First-principles data

Task: estimate the r2SCAN+rVV10 result for tetragonal Ag1 Pt2 in I4/mmm.
Answer: density of electronic states g(E) within roughly 0.2 eV on either side of the Fermi level 1.113 states/eV per atom and mean carrier speed at the Fermi energy 3.523 10⁵ m/s

Task: estimate the HSE06 result for cubic Al1 Ca3 O1 in Pm$\bar{3}$m (same cell size and shape as Ca$_{3}$InO).
Answer: density of electronic states g(E) within roughly 0.2 eV on either side of the Fermi level 0.366 states/eV per atom

Task: estimate the PBEsol result for Mg2Hg3S5 in R-3m.
Answer: density of electronic states g(E) within roughly 0.2 eV on either side of the Fermi level 0.321 states/eV per atom

Task: estimate the N12 result for stannite Cu$_{2}$MnSnSe$_{4}$ ((001) biaxial strain, ε = +1%).
Answer: density of electronic states g(E) within roughly 0.2 eV on either side of the Fermi level 0.245 states/eV per atom, spin polarization ratio near the Fermi energy 21.49 %, maximum site-projected spin moment 3.900 μB, ΔE vs. the undeformed cell 0.786 meV atom⁻¹ and average in-plane stress (σ$_{xx}$ + σ$_{yy}$)/2 (tensile > 0) 0.647 GPa

Q: What does optB88-vdW give for orthorhombic B1 Ni1 Ta1 in Cmcm?
A: The density of electronic states g(E) within roughly 0.2 eV on either side of the Fermi level is 0.348 states/eV per atom.

Q: What does r2SCAN give for TaRh2 in Cmcm (-1.2% biaxial strain in the (010) plane)?
A: The density of electronic states g(E) within roughly 0.2 eV on either side of the Fermi level is 0.622 states/eV per atom, the ΔE vs. the undeformed cell is 5.238 meV atom⁻¹ and the average in-plane stress (σ$_{xx}$ + σ$_{yy}$)/2 (tensile > 0) is -4.719 GPa.

Q: What does AM05 give for trigonal Rh2 Ru7 in P$\bar{3}$1m?
A: The density of electronic states g(E) within roughly 0.2 eV on either side of the Fermi level is 0.979 states/eV per atom.

Q: What does WC give for trigonal ordered Ba$_{0.5}$Sr$_{0.5}$ in P$\bar{3}$m1?
A: The density of electronic states g(E) within roughly 0.2 eV on either side of the Fermi level is 1.490 states/eV per atom and the mean carrier speed at the Fermi energy is 1.950 10⁵ m/s.

Q: What does LDA give for SnSi4 in R-3m (on the lattice of GeSi4)?
A: The density of electronic states g(E) within roughly 0.2 eV on either side of the Fermi level is 0.077 states/eV per atom.

Q: What does PBEsol give for L12 VPt$_{3}$?
A: The density of electronic states g(E) within roughly 0.2 eV on either side of the Fermi level is 1.069 states/eV per atom, the mean carrier speed at the Fermi energy is 2.501 10⁵ m/s, the spin polarization ratio near the Fermi energy is 74.00 % and the maximum site-projected spin moment is 1.430 μB.
Experiment gives VPt3 (phase not stated) an ordered moment of 1 μB (for V, 1.7 K, atomically ordered).

Q: What does PBEsol give for TiWRu6 in P4/mmm?
A: The density of electronic states g(E) within roughly 0.2 eV on either side of the Fermi level is 1.169 states/eV per atom, the G$_{H}$ is 146.0 GPa, the E$_{VRH}$ is 377.4 GPa, the elastic tensor component C$_{11}$ is 441.4 GPa, the elastic tensor component C$_{12}$ is 230.6 GPa and the elastic tensor component C$_{13}$ is 238.7 GPa.

Q: What does PBEsol give for tetragonal Al1 Cu4 Mg3 in P4/mmm?
A: The density of electronic states g(E) within roughly 0.2 eV on either side of the Fermi level is 0.271 states/eV per atom.

Task: estimate the AM05 result for monoclinic As2 Bi2 Hg1 In1 in Pm.
Answer: density of electronic states g(E) within roughly 0.2 eV on either side of the Fermi level 0.421 states/eV per atom

Q: What does PBEsol give for tetragonal Ag1 Ba2 N1 Pt1 in P4/mmm?
A: The density of electronic states g(E) within roughly 0.2 eV on either side of the Fermi level is 0.395 states/eV per atom, the G$_{H}$ is 30.40 GPa, the E$_{VRH}$ is 78.60 GPa, the elastic tensor component C$_{11}$ is 94.99 GPa, the elastic tensor component C$_{12}$ is 23.17 GPa and the elastic tensor component C$_{13}$ is 32.94 GPa.

Q: What does rev-vdW-DF2 give for trigonal Al2 Lu1 Mg1 Pt2 in P$\bar{3}$m1?
A: The density of electronic states g(E) within roughly 0.2 eV on either side of the Fermi level is 0.436 states/eV per atom.

Q: What does r2SCAN give for cubic Al2 Co1 in Fm$\bar{3}$m (same cell size and shape as PtAl$_{2}$)?
A: The density of electronic states g(E) within roughly 0.2 eV on either side of the Fermi level is 0.708 states/eV per atom, the mean carrier speed at the Fermi energy is 5.245 10⁵ m/s and the maximum site-projected spin moment is 0.000 μB.